Simulation summary

When ZrO<sub>2</sub> in the polar orthorhombic Pca2_1 structure with La replacing 3.12% and Sc replacing 3.12% of the cations, charge-balanced by vacancies on 1.56% of the O sites (stress-free, single Zr<sub>30</sub>LaScO<sub>63</sub> special quasirandom structure, collective polarization reversal through the Pbcm intermediate with oxygen crossing the cation planes) is calculated with r²SCAN+rVV10, the mean travel of the anions relative to the cations is 0.698 Å and the effective charge of an anion over its travel is -2.02 e.

We ran r²SCAN+rVV10 on wurtzite ZnO with Na on 8.33% of the cation sites and compensating vacancies on 4.17% of the O sites (stress-free, one quasi-random Zn44Na4O46 cell, uniform polarization reversal through the layered hexagonal structure) and found that its mean travel of the anions relative to the cations is 1.229 Å and its effective charge of an anion over its travel is -2.02 e.

We ran r²SCAN+rVV10 on Be-Zr co-doped wurtzite AlN with 8.33% Be and 8.33% Zr on the cation sites (unstressed, one Al<sub>40</sub>Be<sub>4</sub>Zr<sub>4</sub>N<sub>48</sub> SQS, uniform polarity inversion across the flat-layer hexagonal state) and found that its mean travel of the anions relative to the cations is 1.125 Å and its effective charge of an anion over its travel is -2.96 e.

When Mg-Si co-doped wurtzite AlN with 16.7% Mg and 16.7% Si on the cation sites (ε = -2% (biaxial), (0001) film, Al<sub>32</sub>Mg<sub>8</sub>Si<sub>8</sub>N<sub>48</sub> SQS supercell, collective wurtzite-to-wurtzite inversion via the layered-hexagonal geometry) is calculated with r²SCAN+rVV10, the mean travel of the anions relative to the cations is 1.246 Å and the effective charge of an anion over its travel is -2.94 e.

We ran r²SCAN+rVV10 on Pca2₁ ZrO<sub>2</sub> with 6.25% Nd on cation sites, compensated by vacancies on 1.56% of O sites ((111) film, -2% biaxial strain, Zr<sub>30</sub>Nd<sub>2</sub>O<sub>63</sub> SQS cell, homogeneous polarization switching via Pbcm with O crossing the cation planes) and found that its mean travel of the anions relative to the cations is 0.687 Å and its effective charge of an anion over its travel is -2.02 e.

We ran r²SCAN+rVV10 on Ca-Ti co-doped wurtzite GaN with 8.33% Ca and 8.33% Ti on the cation sites (ε = -2% (biaxial), (0001) film, Ga<sub>40</sub>Ca<sub>4</sub>Ti<sub>4</sub>N<sub>48</sub> SQS supercell, collective wurtzite-to-wurtzite inversion via the layered-hexagonal geometry) and found that its mean travel of the anions relative to the cations is 1.334 Å and its effective charge of an anion over its travel is -2.93 e.

When Pca2₁ ZrO<sub>2</sub> with 6.25% La on cation sites, compensated by vacancies on 1.56% of O sites ((001) film, 0% biaxial strain, Zr<sub>30</sub>La<sub>2</sub>O<sub>63</sub> SQS cell, homogeneous polarization switching via Pbcm with O crossing the cation planes) is calculated with r²SCAN+rVV10, the mean travel of the anions relative to the cations is 0.709 Å and the effective charge of an anion over its travel is -2.02 e.

We ran r²SCAN+rVV10 on Sr-Hf co-doped wurtzite GaN with 8.33% Sr and 8.33% Hf on the cation sites (unstressed, one Ga<sub>40</sub>Sr<sub>4</sub>Hf<sub>4</sub>N<sub>48</sub> SQS, uniform polarity inversion across the flat-layer hexagonal state) and found that its mean travel of the anions relative to the cations is 1.255 Å and its effective charge of an anion over its travel is -3.00 e.

We ran r²SCAN+rVV10 on polar orthorhombic (Pca21) HfO<sub>2</sub> with Ti on 12.5% of the cation sites (film orientation (111), biaxial strain +2%, one Hf<sub>28</sub>Ti<sub>4</sub>O<sub>64</sub> SQS, switching path: uniform, polar ↔ spacer layer swap) and found that its mean travel of the anions relative to the cations is 0.455 Å and its effective charge of an anion over its travel is -1.91 e.

When cadmium-doped wurtzite ZnO (8.33% of cation sites) (ε = +1% (biaxial), (0001) film, Zn<sub>44</sub>Cd<sub>4</sub>O<sub>48</sub> SQS supercell, collective wurtzite-to-wurtzite inversion via the layered-hexagonal geometry) is calculated with r²SCAN+rVV10, the mean travel of the anions relative to the cations is 1.177 Å and the effective charge of an anion over its travel is -2.03 e.

We ran r²SCAN+rVV10 on cation-codoped polar orthorhombic HfO<sub>2</sub> containing La (3.12% of cation sites) and P (3.12% of cation sites) (zero stress, single Hf<sub>30</sub>LaPO<sub>64</sub> SQS, homogeneous polarization switching via the tetragonal phase) (remark: the tetragonal structure is distorted) and found that its mean travel of the anions relative to the cations is 0.510 Å and its effective charge of an anion over its travel is -1.91 e.

We ran r²SCAN+rVV10 on cation-codoped polar orthorhombic ZrO<sub>2</sub> containing La (6.25% of cation sites) and W (3.12% of cation sites) (stress-free, single Zr<sub>29</sub>La<sub>2</sub>WO<sub>64</sub> special quasirandom structure, collective polarization reversal through the Pbcm intermediate with oxygen crossing the cation planes) and found that its mean travel of the anions relative to the cations is 0.717 Å and its effective charge of an anion over its travel is -2.02 e.

When wurtzite AlN with Mg on 16.7% of the cation sites and Zr on 16.7% of the cation sites ((0001) film at +1% biaxial strain, one quasi-random Al32Mg8Zr8N48 cell, uniform polarization reversal through the layered hexagonal structure) is calculated with r²SCAN+rVV10, the mean travel of the anions relative to the cations is 1.038 Å and the effective charge of an anion over its travel is -3.02 e.

We ran r²SCAN+rVV10 on cation-codoped polar orthorhombic ZrO<sub>2</sub> containing Sc (6.25% of cation sites) and W (3.12% of cation sites) (zero stress, single Zr<sub>29</sub>Sc<sub>2</sub>WO<sub>64</sub> SQS, homogeneous polarization switching via the tetragonal phase) and found that its mean travel of the anions relative to the cations is 0.570 Å and its effective charge of an anion over its travel is -1.97 e.

When cation-codoped polar orthorhombic ZrO<sub>2</sub> containing Y (3.12% of cation sites) and V (3.12% of cation sites) (zero stress, single Zr<sub>30</sub>YVO<sub>64</sub> SQS, homogeneous polarization switching via the tetragonal phase) is calculated with r²SCAN+rVV10, the mean travel of the anions relative to the cations is 0.524 Å and the effective charge of an anion over its travel is -1.95 e.

When Pca2₁ ZrO<sub>2</sub> with 6.25% Er on cation sites, compensated by vacancies on 1.56% of O sites ((111) thin film, in-plane biaxial strain 0%, one Zr<sub>30</sub>Er<sub>2</sub>O<sub>63</sub> quasirandom supercell, homogeneous ferroelectric switching with the path passing through the tetragonal polymorph) is calculated with r²SCAN+rVV10, the mean travel of the anions relative to the cations is 0.532 Å and the effective charge of an anion over its travel is -1.97 e.

We ran r²SCAN+rVV10 on polar orthorhombic (Pca21) Hf<sub>0.5</sub>Zr<sub>0.5</sub>O<sub>2</sub> with Ce on 12.5% of the cation sites (film orientation (001), biaxial strain 0%, one Hf<sub>14</sub>Zr<sub>14</sub>Ce<sub>4</sub>O<sub>64</sub> SQS, switching path: uniform, polar ↔ spacer layer swap) and found that its mean travel of the anions relative to the cations is 0.533 Å and its effective charge of an anion over its travel is -1.94 e.

When cation-codoped polar orthorhombic HfO<sub>2</sub> containing Al (12.5% of cation sites) and W (6.25% of cation sites) (stress-free, single Hf<sub>26</sub>Al<sub>4</sub>W<sub>2</sub>O<sub>64</sub> special quasirandom structure, collective polarization reversal through the Pbcm intermediate with oxygen crossing the cation planes) is calculated with r²SCAN+rVV10, the mean travel of the anions relative to the cations is 0.814 Å and the effective charge of an anion over its travel is -2.05 e.

We ran r²SCAN+rVV10 on polar orthorhombic (Pca21) ZrO2 with Ca on 3.12% of the cation sites and W on 3.12% of the cation sites (stress-free, one quasi-random Zr30CaWO64 cell, uniform polarization reversal through the tetragonal structure) and found that its mean travel of the anions relative to the cations is 0.570 Å and its effective charge of an anion over its travel is -1.97 e.

When polar orthorhombic (Pca21) Hf0.5Zr0.5O2 with Sr on 3.12% of the cation sites and compensating vacancies on 1.56% of the O sites ((001) film at -2% biaxial strain, one quasi-random Zr16Hf15SrO63 cell, uniform polarization reversal with oxygen crossing the cation planes, through Pbcm) is calculated with r²SCAN+rVV10, the mean travel of the anions relative to the cations is 0.674 Å and the effective charge of an anion over its travel is -1.97 e.

We ran r²SCAN+rVV10 on polar orthorhombic (Pca21) Hf0.5Zr0.5O2 with Se on 6.25% of the anion sites (stress-free, one quasi-random Hf16Zr16O60Se4 cell, uniform polarization reversal with the polar and spacer layers swapping roles) and found that its mean travel of the anions relative to the cations is 0.576 Å and its effective charge of an anion over its travel is -1.96 e.

We ran r²SCAN+rVV10 on wurtzite ZnO with Li on 4.17% of the cation sites and Al on 4.17% of the cation sites (stress-free, one quasi-random Zn44Li2Al2O48 cell, uniform polarization reversal through the layered hexagonal structure) and found that its mean travel of the anions relative to the cations is 1.241 Å and its effective charge of an anion over its travel is -2.00 e.

When polar o-ZrO<sub>2</sub> co-doped with cation-site V (6.25%) and anion-site N (3.12%) (stress-free, single Zr<sub>30</sub>V<sub>2</sub>O<sub>62</sub>N<sub>2</sub> special quasirandom structure, collective polarization reversal through the Pbcm intermediate with oxygen crossing the cation planes) is calculated with r²SCAN+rVV10, the mean travel of the anions relative to the cations is 0.744 Å and the effective charge of an anion over its travel is -2.04 e.